trigonal AuPd<sub>2</sub>AgSn<sub>2</sub> in P-3m1
functional: r2SCAN
density of states within about 0.2 eV of the Fermi energy: 0.259 states/eV per atom
free-carrier plasma energy averaged over all directions: 6.180 eV
unscreened plasma energy in the basal plane: 6.810 eV
Drude ħω_p (c-axis component): 4.670 eV
directionally averaged resistivity–mean free path product: 14.59 10⁻¹⁶ Ω m²
resistivity–mean free path product in the basal plane: 12.41 10⁻¹⁶ Ω m²

cubic Li<sub>3</sub>Au in Fm-3m, +1.5% uniaxial strain along [001]
functional: LDA
density of states within about 0.2 eV of the Fermi energy: 0.326 states/eV per atom
average band velocity magnitude at E<sub>F</sub>: 7.278 10⁵ m/s
energy difference ΔE with respect to the unstrained lattice: 0.027 meV atom⁻¹
uniaxial stress σ (positive in tension): 0.027 GPa

Ti2CGe MAX phase in P63/mmc
functional: r2SCAN
remark: doubtful
density of states within about 0.2 eV of the Fermi energy: 0.390 states/eV per atom

cubic LuAl<sub>2</sub> in Fd-3m, on the lattice of YAl2
functional: PBEsol
density of states within about 0.2 eV of the Fermi energy: 0.594 states/eV per atom
free-carrier plasma energy averaged over all directions: 4.207 eV
directionally averaged resistivity–mean free path product: 14.05 10⁻¹⁶ Ω m²

trigonal InAl<sub>2</sub>P<sub>2</sub>Sb in P3m1
functional: revTPSS
density of states within about 0.2 eV of the Fermi energy: 0.145 states/eV per atom

trigonal PdNiSn<sub>2</sub> in P-3m1
functional: PW91
density of states within about 0.2 eV of the Fermi energy: 0.485 states/eV per atom
average band velocity magnitude at E<sub>F</sub>: 7.523 10⁵ m/s

monteponite (CdO), at 2 GPa
functional: BLYP
density of states within about 0.2 eV of the Fermi energy: 0.041 states/eV per atom

AgCuAl in F-43m
functional: SCAN
density of states within about 0.2 eV of the Fermi energy: 0.370 states/eV per atom
average band velocity magnitude at E<sub>F</sub>: 11.94 10⁵ m/s

hexagonal SiC in P6<sub>3</sub>/mmc
functional: PBE+D3
density of states within about 0.2 eV of the Fermi energy: 0.106 states/eV per atom

HfTaC2 in P-6m2
functional: LDA (VWN)
density of states within about 0.2 eV of the Fermi energy: 0.285 states/eV per atom
average band velocity magnitude at E<sub>F</sub>: 6.071 10⁵ m/s

tetragonal WMoCuAl<sub>5</sub> in P4/mmm
functional: PBEsol
density of states within about 0.2 eV of the Fermi energy: 0.116 states/eV per atom
polycrystalline shear modulus in the Voigt-Reuss-Hill approximation: 109.2 GPa
E<sub>Hill</sub>: 266.9 GPa
C<sub>11</sub>: 266.4 GPa
C<sub>12</sub>: 145.8 GPa
C<sub>13</sub>: 74.06 GPa

tetragonal TiNbRu<sub>2</sub> in P4/mmm
functional: LDA
density of states within about 0.2 eV of the Fermi energy: 0.748 states/eV per atom
average band velocity magnitude at E<sub>F</sub>: 3.621 10⁵ m/s